KB3S5 (P1)
functional: DFT-PBEsol
atomic volume: 20.4 Å^3/atom

NaGaTe2 (I-42d)
functional: SCAN
atomic volume: 33.6 Å^3/atom